Calculated properties

Al2BiSb (I-42d)
functional: r2SCAN+rVV10
crystallographic density D_x: 5.24 g/cm³
cohesive energy: 3.31 eV per atom

WSi35C36 (P3m1, #156)
functional: DFT-r2SCAN
largest atomic magnetic moment: 0.73 μ_B
μ_0M_s: 0.00 T
energy change from FM to the most stable non-FM ordering: -9 meV per magnetic atom

BaNi3Si2 (P63/mmc), (0001) surface, no spin
functional: DFT-r2SCAN
γ_surf: 0.97 J m-2

HfPdCu (I4mm)
functional: DFT-r2SCAN
crystallographic density D_x: 12.13 g/cm³
decomposition energy (negative if stable): -14 meV per atom
cohesive energy: 5.33 eV per atom
density of states at the Fermi energy: 0.36 per eV per atom

BeGeN2 (Pna21)
functional: an optimally tuned hybrid (PBE-based, with a spin-orbit correction)
computed difference between the minimum direct gap and the fundamental gap with the optimally tuned hybrid functional: 0.00 eV

SrMg2(PO4)2 (P21/c)
functional: DFT-HSE06
computed E_g: 6.56 eV

Ni6SiB2 (Immm, #71), N_i defect
functional: DFT-r2SCAN
binding energy for single-N insertion: -2.09 eV
volume occupied by a single inserted N atom: 7.9 Å^3
difference in total cell magnetic moment (with minus without one interstitial N atom): 0.00 μ_B

ScMn2Pt9 (P4/mmm, #123)
functional: DFT-r2SCAN
rigidity modulus: 91 GPa
elastic modulus: 240 GPa